Computed values

Task: estimate the GW (G0W0 from PBE) result for Li2SiN2 (I4/mmm).
Answer: calculated band gap 2.22 eV

Task: estimate the hybrid DFT (HSE06) result for BeZnSeTe (R3m).
Answer: calculated band gap 2.52 eV

Task: estimate the DFT (LDA) result for 3R-CaSi2 (R-3m) (-2.4% uniaxial strain along [1-100]).
Answer: density of states within about 0.2 eV of the Fermi level 0.241 states/eV per atom and mean Fermi velocity 4.171 10⁵ m/s

Q: What does DFT (r2SCAN) give for vanadium aluminium carbide MAX phase (P63/mmc)?
A: The volume is 11.8 Å³/atom.

Q: What does PET-OMAD-S (machine-learned potential) give for Cu3Pt (Fm-3m)?
A: The volume is 12.4 Å³/atom.

Q: What does DFT (r2SCAN) give for YCu (Pm-3m)?
A: The volume is 20.8 Å³/atom.

Task: estimate the DFT (LDA) result for TaNbP2 (P4/mmm).
Answer: density of states within about 0.2 eV of the Fermi level 0.678 states/eV per atom

Task: estimate the DFT (PBEsol) result for A15 V3Au.
Answer: density of states within about 0.2 eV of the Fermi level 1.760 states/eV per atom

Task: estimate the PET-MAD-S 1.6 (machine-learned potential) result for Ba2MgWSe6 (Fm-3m).
Answer: lowest optical phonon at the zone centre (negative if imaginary) -49.91 cm⁻¹

In experiments on unstrained TiN (Fm-3m), the plasma energy is 7 eV.
Q: What does RPBE give for titanium mononitride (uniaxial ε_[111] = +2%, ε_⊥ = 0)?
A: The density of states within about 0.2 eV of the Fermi level is 0.458 states/eV per atom, the mean Fermi velocity is 6.561 10⁵ m/s, the Drude plasma energy (mean over directions) is 7.345 eV, the Drude plasma energy (in the basal plane) is 7.412 eV, the Drude plasma energy (along c) is 7.208 eV and the resistivity times mean free path, ρλ (mean over directions) is 6.231 10⁻¹⁶ Ω m².

Q: What does DFT (PBEsol) give for HfSiC2 (P3m1) (+3% uniaxial strain along [1-100]) (remark: doubtful)?
A: The hole mass (harmonic mean over directions) is 0.937 m_e.

Task: estimate the DFT (PBEsol) result for ZrTi3C4 (Pm-3m).
Answer: density of states within about 0.4 eV of the Fermi level 0.166 states/eV per atom, shear modulus (Hill average) 179.8 GPa, Young's modulus (Hill average) 435.7 GPa, highest zone-centre vibration of the computed cell 675.7 cm⁻¹, energy of mixing from ZrC and TiC in the Fm-3m structure 80.86 meV/atom and Poisson's ratio (Hill average) 0.212

Measurements on unstrained AlAs (F-43m) find a smallest direct gap of 3.01 eV (300 K).
Task: estimate the DFT (r2SCAN) result for aluminium arsenide (under biaxial strain of -2.25% in the (001) plane).
Answer: calculated smallest direct gap 2.752 eV

Task: estimate the DFT (r2SCAN) result for TaMo2 (I4/mmm).
Answer: density of states within about 0.2 eV of the Fermi level 0.403 states/eV per atom, mean Fermi velocity 8.136 10⁵ m/s, Drude plasma energy (mean over directions) 6.941 eV, Drude plasma energy (in the basal plane) 7.182 eV, Drude plasma energy (along c) 6.434 eV and resistivity times mean free path, ρλ (mean over directions) 9.309 10⁻¹⁶ Ω m²

Q: What does PET-OMAD-S (machine-learned potential) give for boron arsenate (I-4) (lattice fixed to that of BPO4) (remark: without LO-TO splitting)?
A: The top optical phonon is 948 cm-1.

Q: What does DFT (PBEsol) give for L12 TiPd3 (Pm-3m) (remark: doubtful)?
A: The density of states within about 0.2 eV of the Fermi level is 0.322 states/eV per atom.